[BEEF-vdW] cesium silver bismuth chloride double perovskite (space group Fm3̄m): bulk modulus B = 21 GPa
[LAK] rock-salt ytterbium monoselenide: bulk modulus B = 55 GPa; vs measured: bulk modulus = 61 GPa